DFT results

HSE06+D3(BJ) gives interstitial O near the interface of amorphous HfO2 on monolayer MoS2 (0.1 Å into the monolayer MoS2 from interface 2, bonded to 3 Hf at charge +2, bonded to 3 Hf at charge -2) (remark: one site in one model; a metastable level; the defect moves or rebonds away from this site; its depth differs with its charge; this method missed its lab check) a transition level above valence band of monolayer MoS2 (-1/-2) of 1.13 eV, a transition level below conduction band of monolayer MoS2 (-1/-2) of 0.99 eV, a transition level above valence band of amorphous HfO2 (-1/-2) of 2.03 eV and a transition level below conduction band of amorphous HfO2 (-1/-2) of 3.52 eV. HISS gives an O vacancy near the interface of amorphous Al2O3 on monolayer MoS2 (5.3 Å into the amorphous Al2O3 from interface 2, at a site bonded to 3 Al) (remark: one site in one model; one charge is only metastable; a nearby site is lower; a lower state of another sort isn't counted; not converged with the cell's size; a lower structure may be missing; the same calculation in HSE06 missed its lab check) a transition level above valence band of monolayer MoS2 (+2/+1) of 3.72 eV and a transition level above valence band of monolayer MoS2 (+2/0) of 3.06 eV. HSE06+D3(BJ) predicts that an O vacancy in the near-interface region of amorphous SiO₂ on a single MoS₂ layer (7.5 Å from interface 1 in a-SiO₂, coordinated by 2 Si) (remark: one site in one model; one charge is only metastable; includes a wider rearrangement of the stack; not converged with the cell's size; this method missed its lab check) has a transition level above valence band of monolayer MoS2 (+2/0) of -0.07 eV, a transition level below conduction band of monolayer MoS2 (+2/0) of 2.19 eV, a transition level above valence band of amorphous SiO2 (+2/0) of 2.67 eV and a transition level below conduction band of amorphous SiO2 (+2/0) of 4.80 eV. HISS predicts that an N vacancy with added F near the interface of h-BN on monolayer MoS₂ (1.8 Å into the h-BN from interface 1) (remark: one site in one model; a metastable level in HSE06; includes a wider rearrangement of the stack; the same calculation in HSE06 missed its lab check) has a transition level above valence band of monolayer MoS2 (+2/+1) of 2.00 eV.